When gaseous InMeF2 (name: difluoro(methyl)indium) is calculated with binary-encounter-Bethe (BEB) theory on G0W0 levels//ωB97X-D3(BJ) (remark: not checked against measurements), the electron ionization (EI) cross-section peak energy is 99 eV.

We ran PBEsol on HSE06 geometries on a N–B defect pair (N(B)–B(N)) in hexagonal BN (at the measured lattice, charge -1, spin 1/2, about C1 symmetry, nucleus: B with 3 N at 1.44 to 1.48 Å, 4.03 Å from the atom with the most spin) (remark: this charge is never the stable one) and found that its a_iso(¹¹B) is 4.18 MHz, its dipolar hyperfine coupling T of ¹¹B (A∥ = a_iso + 2T) is 4.16 MHz, its e²qQ/h for ¹¹B is 2.96 MHz and its Voronoi atomic spin population ρ is 0.055 electrons.

When a free-standing (111) slab of polar orthorhombic (Pca21) Hf0.5Zr0.5O2 with 6 cation layers (polar axis c, Hf and Zr in alternate planes, with 1 × (OH⁻ added on the positive face and H⁺ added on the negative face), doped with 1 Ge for Hf per 45 Å² cell, dopants in the middle layers) is calculated with PBEsol on r2SCAN+rVV10 geometries (remark: not checked against measurements; sensitive to the arrangement of H; its sign can depend on which middle layer the dopants took), the doping-induced shift of the vacuum level at the positive polar face relative to that at the negative polar face is 0.26 eV.

We ran r2SCAN on HSE06 geometries on Ca on Ga's site next to Ge on Ga's site in β-Ga2O3 (space group C2/m) (charge +1, spin 1/2, on the Ga site with 4 O at a mean 1.84 Å and the Ga site with 6 O at a mean 2.00 Å, about C1 symmetry, nucleus: O with 3 Ga at 1.84 to 1.96 Å, 2.81 Å from the atom with the most spin) and found that its nuclear quadrupole coupling constant of ¹⁷O is 3.55 MHz and its Voronoi atomic spin population ρ is 0.090 electrons.